Simulation summary

Formula  Space group  Case  Theory  Density of states within about 0.4 eV of the Fermi level [states/eV per atom]
monoclinic Ta-W-Cu-Al compound Ta3WCu4Al4  Cm  neutral Ta monovacancy (V_Ta) (next to 7 Al, 5 Cu and 4 Ta), 36 atoms per supercell  r2SCAN meta-GGA  0.423